Crystal; System; Method; Remark; Result
individual Kr atom on an unsupported graphene layer without defects; -; RPBE-D3(0) on r2SCAN+rVV10 geometries; "r2SCAN+rVV10 missed its lab check on the few such cases measured; bonds of the sheet break open; partly strain, at r2SCAN+rVV10's lattice constant"; "ΔE (free gas → permeation TS) 18.44 eV; activation energy for permeation from the physisorbed state 18.55 eV"
an isolated pair of neutral He and Sn atoms; lowest electronic state found, relative to the separate atoms; scalar-relativistic LDA; not checked against measurements; "pair interaction energy at an interatomic distance of 0.35 Å 602.7 eV; pair interaction energy at an interatomic distance of 0.4 Å 426.2 eV; pair interaction energy at an interatomic distance of 0.45 Å 309.8 eV; pair interaction energy at an interatomic distance of 0.5 Å 231.2 eV; pair interaction energy at an interatomic distance of 0.6 Å 137.3 eV; pair interaction energy at an interatomic distance of 0.7 Å 85.75 eV"